{"formula": "CsCl-type RhZn", "case": "carbon interstitial (C_i)", "xc": "MS2", "binding energy of one added C atom [eV]": -1.89, "volume that one added C atom takes up [Å³]": 9.7, "change of the cell's net moment with one C atom added [μB]": 0.00}
{"formula": "orthorhombic Li2NiSiO4 (lithium nickel orthosilicate)", "sg": "Pmn21, #31", "xc": "r²SCAN+U", "net magnetic moment [μB per atom]": 0.00}
{"formula": "Cu2SiSeS2", "sg": "Imm2", "xc": "r²SCAN+rVV10", "formation energy [eV per atom]": -0.49}
{"formula": "perovskite HoVO3", "xc": "r²SCAN+rVV10", "remark": "or more", "distance from the holes' edge to the other spin's [eV]": 3}
{"formula": "(2 1 1)-oriented tetragonal MgBe15Sn16P32 surface", "sg": "P-4, #81", "xc": "r2SCAN", "remark": "may be polar", "surface energy [J/m²]": 1.04}
{"formula": "(1 0 0)-oriented monoclinic Gd3BiO3 surface", "sg": "C2/m, #12", "xc": "r2SCAN", "adsorption energy of whole N2 in r2SCAN [eV]": -0.53}
{"formula": "GaAl2Sb3", "sg": "Cc", "case": "(010) surface", "xc": "r2SCAN", "remark": "on (010), next to Al and Sb", "barrier to splitting gaseous H2 in r2SCAN [eV]": 0.939, "energy of H2's fragments side by side in r2SCAN [eV]": 0.31, "transition-state energy for splitting H2 in r2SCAN [eV]": 0.94}
{"formula": "rhombohedral Ba3Nb2O8", "sg": "R-3, #148", "xc": "r2SCAN", "shear modulus [GPa]": 28, "Young's modulus [GPa]": 75}
{"formula": "monoclinic Cu2ZnGeTe3S", "sg": "Cm, #8", "xc": "HSE06", "computed least direct gap [eV]": 0.70, "computed band gap with spin-orbit coupling [eV]": 0.38}
{"formula": "tetragonal NaAcS2", "sg": "I41/amd, #141", "xc": "DD-r²SCANH with spin-orbit coupling", "excess of the least direct gap over the band gap by DD-r2SCANH [eV]": 0.04}
{"formula": "monoclinic Cd8Si8Sb15N", "sg": "C2, #5", "xc": "HSEsol", "computed band gap [eV]": 0.52}
{"formula": "tetragonal copper cadmium germanium selenide", "xc": "r²SCAN+rVV10", "formation energy [eV per atom]": -0.40}
{"formula": "YAlN2", "sg": "Pmc21", "xc": "HSE06", "formation energy [eV per atom]": -1.43}
{"formula": "trigonal Sc3Pt2", "sg": "P-3m1, #164", "xc": "r2SCAN", "volume [Å³ per atom]": 20.3}
{"formula": "monoclinic RuPS", "sg": "P21/c, #14", "xc": "HSE06 with spin-orbit coupling where it matters, at 300 K", "density-of-states mass of the holes in HSE06 [mₑ]": 1.35}
{"formula": "tetragonal Zn2AuBS4", "sg": "I-42m, #121", "xc": "HSE06", "volume [Å³ per atom]": 17.9}
{"formula": "orthorhombic Ba2Ni2CuN2", "sg": "Cmce, #64", "xc": "r2SCAN", "shear modulus [GPa]": 26, "Young's modulus [GPa]": 71}
{"formula": "(10-13)-oriented hexagonal MgPdAl surface", "sg": "P63/mmc, #194", "xc": "r2SCAN", "surface energy [J/m²]": 1.10}
{"formula": "monoclinic Cu2MgIn2S5", "sg": "Cm, #8", "xc": "HSE06", "computed least direct gap [eV]": 1.30, "computed band gap with spin-orbit coupling [eV]": 1.29, "density [g/cm³]": 4.12, "energy above competing phases [meV/atom]": 19}
{"formula": "rhombohedral Zr5In2C3", "sg": "R-3m, #166", "xc": "r2SCAN", "bulk modulus [GPa]": 138}
{"formula": "monoclinic RuNbO4", "sg": "C2/m, #12", "xc": "r2SCAN", "volume [Å³ per atom]": 11.2}
{"formula": "triclinic Hf4ZrC4", "sg": "P-1, #2", "xc": "r2SCAN", "computed band gap [eV]": 0.00}
{"formula": "tetragonal AgCuInAlTe4", "sg": "I-4, #82", "xc": "HSE06+D3", "net magnetic moment [μB per atom]": 0.00}
{"formula": "orthorhombic Zr3SiN", "sg": "Cmcm, #63", "xc": "r²SCAN+rVV10", "shear modulus [GPa]": 105, "Young's modulus [GPa]": 262}
{"formula": "wolframite-type scandium orthotantalate", "xc": "r2SCAN", "electronic permittivity by r2SCAN": 4.66}
{"formula": "rhombohedral Sc3RhO6", "sg": "R-3, #148", "case": "palladium interstitial (Pd_i)", "xc": "the study of a defect (r²SCAN, against HSE06's band edges)", "defect's formation energy in mid-gap, under the growth that favours it [eV]": 4.96, "interstitial's formation energy in mid-gap, from its element [eV]": 4.96, "defect's formation energy in mid-gap on its cheapest site, under the growth that favours it [eV]": 4.96}
{"formula": "Tl2Pb2Te3", "sg": "C2/c", "case": "neutral Te vacancy, Te-rich", "xc": "r²SCAN+rVV10", "formation energy [eV]": 2.04}
{"formula": "tetragonal Fe4Co5", "sg": "I4/mmm, #139", "xc": "r2SCAN", "density [g/cm³]": 8.42, "energy above competing phases [meV/atom]": -2, "cohesive energy [eV/atom]": 4.90, "states at Fermi level [per eV per atom]": 0.33}
{"formula": "orthorhombic Y2HfO5", "sg": "Cmcm, #63", "xc": "HSE06", "computed band gap [eV]": 5.82}
{"formula": "monoclinic AgZnInSe3", "sg": "Cm, #8", "xc": "DD-r²SCANH with spin-orbit coupling", "excess of the least direct gap over the band gap by DD-r2SCANH [eV]": 0.00}
{"formula": "monoclinic WSiO5", "sg": "C2/c, #15", "xc": "HSE06", "computed band gap [eV]": 3.86}
{"formula": "LaTeI", "sg": "Pmmn", "xc": "HSE06", "net magnetic moment [μB per atom]": 0.00}